Simulation summary

antipolar orthorhombic (Pbca) ZrO2 with Al on 3.12% of the cation sites, Gd on 3.12% of the cation sites and compensating vacancies on 1.56% of the O sites, stress-free, one quasi-random Zr30AlGdO63 cell | r2SCAN+rVV10 | volume per cation site 33.72 Å³
Ge in place of one Si atom in the top plane of the Si-terminated hexagonal MoSi2(10-11) surface | rev-vdW-DF2 | height of Ge above the clean surface's top atoms 0.18 Å | displacement of Ge from the lattice site 0.18 Å | distance from Ge to the nearest Si 2.51 Å | distance from Ge to the nearest Mo 2.75 Å | Bader charge of Ge -0.06 e | largest displacement of a host atom 0.05 Å
process AsH₂(OH)(g) + e⁻ → AsH(OH)(g) + H⁺(g) + 2e⁻ | ωB97M-V//ωB97X-D3(BJ) (remark: not checked against measurements) | thermochemical threshold energy at 0 K 16.36 eV
nickel silicide (NiSi) (No. 62), Ag dopant on a Ni site | PBEsol + defect scattering theory (remark: not checked against measurements) | residual resistivity in the dilute limit (averaged over directions) 1.59 μΩ cm per at.%
Cl on O's site in amorphous InGaZnO4 (cooled at 270 K/ps), at an O site originally bonded to Zn at 1.89 Å, Zn at 1.95 Å, Zn at 2.10 Å, In at 2.17 Å | HISS (remark: a learned potential made the glass; not checked against measurements; one site in one model; includes a lasting rearrangement of the glass) | transition level below conduction band (+1/-1) -0.01 eV
aqueous [Pb(NH2OH)(H2O)5]²⁺, pentagonal pyramidal, singlet, ligand bound by 1 O on N, protonated at amine N; ligand, in any protonation state: hydroxylamine | ωB97M-V/SMD//B3LYP-D4 with 12 explicit outer waters | total intrinsic atomic orbital charge on the outer waters 0.34 e
otherwise H-covered Si(001)-2×1, band of the symmetric Si-Cl stretch of Cl bonded to Si (mixed with the symmetric Ge-Si stretch of Si bonded to two Cl and two Ge; one mode per cell) at the reacting site after the step SiCl2(g) → SiCl2* (at the two atoms of one dimer (bare Ge and bare Ge)), 2.4 nm² cell | r2SCAN+rVV10 (remark: not checked against measurements; this method's intensities are noisy on Si and Ge, and weak ones by twofold or more; the product may have lower forms) | infrared intensity (per cell, field normal to the surface) 87 km/mol
CsCl-type RuGa | TASK (remark: not checked against measurements) | Fermi surface area summed over both spins 52.3 Å⁻² | mean Fermi velocity 7.29 ×10⁵ m/s | density of states at the Fermi level 0.834 states/(eV atom)